aqueous conversion of [Ga(C6H5O7)(OH)(H2O)2]⁻ (octahedral, singlet, ligand bound by 1 alcohol O and 2 carboxyl O, protonated at carboxyl O) to [Ga(C6H5O7)(OH)(H2O)]⁻ (trigonal bipyramidal, singlet, ligand bound by 1 alcohol O and 2 carboxyl O, protonated at carboxyl O), balanced by liquid water; ligand, in any protonation state: citrate
functional: PBE0-D3(BJ)/SMD//B3LYP-D4 with no outer waters
remark: not checked against measurements
standard Gibbs energy change at 25 °C: -4.8 kJ/mol

aqueous conversion of [Ru(C3H2O4)(H2O)4] (octahedral, singlet, ligand bound by 2 carboxyl O) to [Ru(C3H2O4)(H2O)5] (octahedral, singlet, ligand bound by 1 carboxyl O), balanced by liquid water; ligand, in any protonation state: malonate
functional: r²SCAN-D4/SMD//B3LYP-D4 with no outer waters
remark: not checked against measurements
standard Gibbs energy change at 25 °C: 15.8 kJ/mol

aqueous conversion of [Ti(C2H4NO2)2(OH)2] (distorted octahedral, singlet, ligand bound by 2 amine N and 2 carboxyl O) to [TiO(C2H4NO2)2] (square pyramidal, singlet, ligand bound by 2 amine N and 2 carboxyl O), balanced by liquid water; ligand, in any protonation state: glycinate
functional: ωB97M-V/SMD//B3LYP-D4 with no outer waters
remark: not checked against measurements
standard Gibbs energy change at 25 °C: 24.9 kJ/mol

aqueous conversion of [Ru(C3H3O4)(H2O)4]²⁺ (octahedral, doublet, ligand bound by 2 carboxyl O, protonated at carboxyl O) to [Ru(C3H3O4)(H2O)5]²⁺ (octahedral, doublet, ligand bound by 1 carboxyl O, protonated at carboxyl O), balanced by liquid water; ligand, in any protonation state: malonate
functional: LC-ωPBE-D3(BJ)/SMD//B3LYP-D4 with no outer waters
remark: not checked against measurements
standard Gibbs energy change at 25 °C: 5.1 kJ/mol

aqueous conversion of [Co(CH2N5)(OH)(H2O)3] (trigonal bipyramidal, quartet, ligand bound by 1 ring N) to [Co(CH2N5)(OH)(H2O)4] (octahedral, quartet, ligand bound by 1 ring N), balanced by liquid water; ligand, in any protonation state: 5-aminotetrazolate
functional: r²SCAN-D4/SMD//B3LYP-D4 with no outer waters
remark: not checked against measurements
standard Gibbs energy change at 25 °C: 7.6 kJ/mol

aqueous conversion of [RuF5(OH)]³⁻ (octahedral, doublet) to [RuF5(OH)]³⁻ (octahedral, quartet)
functional: r²SCAN-D4/SMD//B3LYP-D4 with no outer waters
remark: not checked against measurements
standard Gibbs energy change at 25 °C: 61.2 kJ/mol

aqueous conversion of [Zn(C3H5O3)(H2O)5]⁺ (octahedral, singlet, ligand bound by 1 carboxyl O, protonated at alcohol O) to [Zn(C3H5O3)(H2O)3]⁺ (trigonal bipyramidal, singlet, ligand bound by 1 alcohol OH and 1 carboxyl O, protonated at coordinated alcohol O), balanced by liquid water; ligand, in any protonation state: L-lactate
functional: PBE0-D3(BJ)/SMD//B3LYP-D4 with no outer waters
remark: not checked against measurements
standard Gibbs energy change at 25 °C: -1.5 kJ/mol

aqueous conversion of [Ce(C2O4)(H2O)6]²⁺ (square antiprismatic, singlet, ligand bound by 2 carboxyl O) to [Ce(C2HO4)(OH)(H2O)6]²⁺ (tricapped trigonal prismatic, singlet, ligand bound by 2 carboxyl O, protonated at carboxyl O), balanced by liquid water; ligand, in any protonation state: oxalate
functional: ωB97M-V/SMD//B3LYP-D4 with no outer waters
remark: not checked against measurements
standard Gibbs energy change at 25 °C: 16.7 kJ/mol